First-principles data

GaSc₃S₆ (R3, rhombohedral) / Boltzmann equation in r²SCAN / ratio of coherence conductivity κc to total lattice thermal conductivity κL at 300 K (BTE with the r2SCAN functional) 30.00 % / ratio of κL in the most conductive direction to that in the least conductive at 300 K (Boltzmann transport, r²SCAN) 1.14 / κ_lat along the lowest-conductivity axis (T = 300 K, BTE, r²SCAN) 1.37 W/(m K) / average phonon broadening relative to mode frequency at 300 K from the BTE with the r2SCAN functional 4.90 % / mean phonon thermal conductivity at 300 K calculated with the r2SCAN functional 1.44 W/(m K)
SrZrO3 (Pnma) / Boltzmann equation in r²SCAN / ratio of coherence conductivity κc to total lattice thermal conductivity κL at 300 K (BTE with the r2SCAN functional) 15.52 % / ratio of κL in the most conductive direction to that in the least conductive at 300 K (Boltzmann transport, r²SCAN) 1.06 / κ_lat along the lowest-conductivity axis (T = 300 K, BTE, r²SCAN) 3.67 W/(m K) / r2SCAN average phonon linewidth-to-frequency ratio at 300 K 3.2 % / mean phonon thermal conductivity at 300 K calculated with the r2SCAN functional 3.76 W/(m K); vs observed: thermal conductivity 0.0226 W/(cm K) (ceramic, 298.2 K, 88% dense)
ZrRa₂S₄ (I4/mmm, tetragonal) / Boltzmann equation in r²SCAN+rVV10 / ratio of coherence conductivity κc to total lattice thermal conductivity κL at 300 K (BTE with the r2SCAN functional) 10.45 % / ratio of κL in the most conductive direction to that in the least conductive at 300 K (Boltzmann transport, r²SCAN) 1.55 / κ_lat along the lowest-conductivity axis (T = 300 K, BTE, r²SCAN) 1.50 W/(m K) / average phonon broadening relative to mode frequency at 300 K from the BTE with the r2SCAN functional 5.06 % / mean phonon thermal conductivity κph at 300 K calculated using r2SCAN with van der Waals corrections 2.05 W/(m K)
Ga₂InTe₃ (C2/m, monoclinic) / Boltzmann equation in r²SCAN+rVV10 / ratio of coherence conductivity κc to total lattice thermal conductivity κL at 300 K (BTE with the r2SCAN functional) 1.10 % / ratio of κL in the most conductive direction to that in the least conductive at 300 K (Boltzmann transport, r²SCAN) 8.12 / κ_lat along the lowest-conductivity axis (T = 300 K, BTE, r²SCAN) 0.94 W/(m K) / average phonon broadening relative to mode frequency at 300 K from the BTE with the r2SCAN functional 0.96 % / Tr(κL)/3 at 300 K from DFT (r2SCAN) and the Boltzmann transport equation 3.96 W/(m K)
ordered CdSe₀.₅S₀.₅ (P3m1, trigonal) / Boltzmann equation in r²SCAN / ratio of coherence conductivity κc to total lattice thermal conductivity κL at 300 K (BTE with the r2SCAN functional) 0.70 % / ratio of κL in the most conductive direction to that in the least conductive at 300 K (Boltzmann transport, r²SCAN) 1.01 / κ_lat along the lowest-conductivity axis (T = 300 K, BTE, r²SCAN) 8.12 W/(m K) / average phonon broadening relative to mode frequency at 300 K from the BTE with the r2SCAN functional 2.00 % / mean phonon thermal conductivity at 300 K calculated with the r2SCAN functional 8.19 W/(m K)
InAgTe₂ (I4̄2d, tetragonal) / Boltzmann equation in r²SCAN+rVV10 / ratio of coherence conductivity κc to total lattice thermal conductivity κL at 300 K (BTE with the r2SCAN functional) 5.93 % / ratio of κL in the most conductive direction to that in the least conductive at 300 K (Boltzmann transport, r²SCAN) 1.11 / κ_lat along the lowest-conductivity axis (T = 300 K, BTE, r²SCAN) 1.50 W/(m K) / average phonon broadening relative to mode frequency at 300 K from the BTE with the r2SCAN functional 5.00 % / mean phonon thermal conductivity κph at 300 K calculated using r2SCAN with van der Waals corrections 1.56 W/(m K); vs observed: thermal conductivity 0.8 W/(m K) (chalcopyrite, polycrystal, total thermal conductivity)
CuPN₂ (I4̄2d, tetragonal) / Boltzmann equation in r²SCAN / ratio of coherence conductivity κc to total lattice thermal conductivity κL at 300 K (BTE with the r2SCAN functional) 2.23 % / ratio of κL in the most conductive direction to that in the least conductive at 300 K (Boltzmann transport, r²SCAN) 1.29 / κ_lat along the lowest-conductivity axis (T = 300 K, BTE, r²SCAN) 13.16 W/(m K) / average phonon broadening relative to mode frequency at 300 K from the BTE with the r2SCAN functional 2.36 % / mean phonon thermal conductivity at 300 K calculated with the r2SCAN functional 14.4 W/(m K)
CdBeSi₂Sb₄ (I4̄, tetragonal) / Boltzmann equation in r²SCAN / ratio of coherence conductivity κc to total lattice thermal conductivity κL at 300 K (BTE with the r2SCAN functional) 0.24 % / ratio of κL in the most conductive direction to that in the least conductive at 300 K (Boltzmann transport, r²SCAN) 1.29 / κ_lat along the lowest-conductivity axis (T = 300 K, BTE, r²SCAN) 12.55 W/(m K) / average phonon broadening relative to mode frequency at 300 K from the BTE with the r2SCAN functional 0.49 % / mean phonon thermal conductivity at 300 K calculated with the r2SCAN functional 14.9 W/(m K)
CaCd4Te5 (I-4m2) / Boltzmann equation in r²SCAN+rVV10 / ratio of coherence conductivity κc to total lattice thermal conductivity κL at 300 K (BTE with the r2SCAN functional) 7.65 % / κL,max/κL,min (r2SCAN+vdW, 300 K) 2.66 / minimum over directions of the lattice thermal conductivity (LTC) at 300 K using r²SCAN with a dispersion correction 0.74 W/(m K) / mode-averaged phonon linewidth normalized by frequency at 300 K in r2SCAN with van der Waals corrections 2.9 % / Tr(κL)/3 at 300 K from DFT (r2SCAN) and the Boltzmann transport equation 1.55 W/(m K)
Ti₂BaO₅ (C2, monoclinic) / Boltzmann equation in r²SCAN / ratio of coherence conductivity κc to total lattice thermal conductivity κL at 300 K (BTE with the r2SCAN functional) 25.79 % / r2SCAN anisotropy ratio (max/min) of the lattice thermal conductivity κL at 300 K 1.33 / minimum over directions of the r2SCAN lattice thermal conductivity (LTC) at 300 K 2.32 W/(m K) / r2SCAN average phonon linewidth-to-frequency ratio at 300 K 3.7 % / Tr(κL)/3 at 300 K from DFT (r2SCAN) and the Boltzmann transport equation 2.73 W/(m K); vs observed: thermal conductivity 0.0302 W/(cm K) (328.3 K)
ScCrB₂O₆ (R3̄, rhombohedral) / Boltzmann equation in r²SCAN / ratio of coherence conductivity κc to total lattice thermal conductivity κL at 300 K (BTE with the r2SCAN functional) 1.28 % / average phonon broadening relative to mode frequency at 300 K from the BTE with the r2SCAN functional 0.70 %
monoclinic Lu2O3 (C2/m) / Boltzmann equation in r²SCAN / ratio of coherence conductivity κc to total lattice thermal conductivity κL at 300 K (BTE with the r2SCAN functional) 9.06 % / ratio of κL in the most conductive direction to that in the least conductive at 300 K (Boltzmann transport, r²SCAN) 1.42 / κ_lat along the lowest-conductivity axis (T = 300 K, BTE, r²SCAN) 4.31 W/(m K) / average phonon broadening relative to mode frequency at 300 K from the BTE with the r2SCAN functional 2.96 % / mean phonon thermal conductivity at 300 K calculated with the r2SCAN functional 5 W/(m K); vs observed: Lu2O3 (bixbyite): thermal conductivity 12.2 W/(m K) (undoped)
chalcopyrite GaAgS₂ (I4̄2d, tetragonal) / Boltzmann equation in r²SCAN+rVV10 / ratio of coherence conductivity κc to total lattice thermal conductivity κL at 300 K (BTE with the r2SCAN functional) 13.45 % / ratio of κL in the most conductive direction to that in the least conductive at 300 K (Boltzmann transport, r²SCAN) 1.17 / κ_lat along the lowest-conductivity axis (T = 300 K, BTE, r²SCAN) 0.85 W/(m K) / average phonon broadening relative to mode frequency at 300 K from the BTE with the r2SCAN functional 3.51 % / Tr(κL)/3 at 300 K from DFT (r2SCAN) and the Boltzmann transport equation 0.94 W/(m K); vs observed: thermal conductivity 0.015 W/(cm K) (chalcopyrite)
wurtzite-stannite Cu2CdGeS4 (Pmn21) / Boltzmann equation in r²SCAN / ratio of coherence conductivity κc to total lattice thermal conductivity κL at 300 K (BTE with the r2SCAN functional) 2.76 % / ratio of κL in the most conductive direction to that in the least conductive at 300 K (Boltzmann transport, r²SCAN) 1.29 / κ_lat along the lowest-conductivity axis (T = 300 K, BTE, r²SCAN) 3.77 W/(m K) / average phonon broadening relative to mode frequency at 300 K from the BTE with the r2SCAN functional 2.72 % / Tr(κL)/3 at 300 K from DFT (r2SCAN) and the Boltzmann transport equation 4.46 W/(m K)
Al₂CuLiTe₄ (I4̄, tetragonal) / Boltzmann equation in r²SCAN+rVV10 / ratio of coherence conductivity κc to total lattice thermal conductivity κL at 300 K (BTE with the r2SCAN functional) 0.75 % / ratio of κL in the most conductive direction to that in the least conductive at 300 K (Boltzmann transport, r²SCAN) 1.04 / κ_lat along the lowest-conductivity axis (T = 300 K, BTE, r²SCAN) 7.00 W/(m K) / average phonon broadening relative to mode frequency at 300 K from the BTE with the r2SCAN functional 1.15 % / Tr(κL)/3 at 300 K from DFT (r2SCAN) and the Boltzmann transport equation 7.10 W/(m K)
MgCu₂SiTeSe₃ (Cm, monoclinic) / Boltzmann equation in r²SCAN / ratio of coherence conductivity κc to total lattice thermal conductivity κL at 300 K (BTE with the r2SCAN functional) 2.00 % / ratio of κL in the most conductive direction to that in the least conductive at 300 K (Boltzmann transport, r²SCAN) 1.17 / κ_lat along the lowest-conductivity axis (T = 300 K, BTE, r²SCAN) 4.08 W/(m K) / average phonon broadening relative to mode frequency at 300 K from the BTE with the r2SCAN functional 2.20 % / mean phonon thermal conductivity at 300 K calculated with the r2SCAN functional 4.37 W/(m K)